Simulation summary

## β-Si3N4(0001) with 6.0 Si-H and 6.0 NH per nm², surface N atom (bonded to 3 Si; level with the surface's top heavy atom; one of 3 alike)
r2SCAN on r2SCAN+rVV10 geometries results
Bader charge of N (ground state): -2.32 e
Bader charge of N (with the core hole, counting its charge): -1.73 e